the reaction Ru(hfac)2(CO)2(g) + 7/9 (CH3)3CNH2(g) → Ru(s) + 4 CF3CHO(g) + 13/9 CH3CCH(g) + 7/9 HCN(g) + 2 CO(g), hfac: hexafluoroacetylacetonate by rev-vdW-DF2 (remark: this method missed its lab check, putting depositions too far uphill) => ZPE-uncorrected reaction energy (electronic energies only) 9.07 eV, reaction Gibbs energy at 200 °C with all gaseous species at partial pressures of 1 bar 2.79 eV, reaction Gibbs energy at 300 °C with all gaseous species at partial pressures of 1 bar 1.62 eV, reaction Gibbs energy at 400 °C with all gaseous species at partial pressures of 1 bar 0.46 eV